Calculated properties

crystal  case  method  remark  base-10 logarithm of the equilibrium fractional coverage of the intact adsorbate at 250 °C, without reactions
model SiOCH: methylated a-SiO2, 2.8 Si-CH3 nm⁻², 1.4 OH nm⁻²  tricarbonyl(trimethylenemethane)ruthenium adsorbed on a full inhibitor layer of bis(dimethylamino)dimethylsilane (bound by SiMe2(NMe2)2 + H* → SiC4H12N* + C2H7N; 0.7 per nm²), at a gas pressure of 10 Pa, in a 1.45 nm² simulation cell  transition-state theory on ωB97M-V//r²SCAN+rVV10  not checked against measurements; one patch of a glass that a learned potential made; the slab may have a lower form; with estimated vibrations  -8.5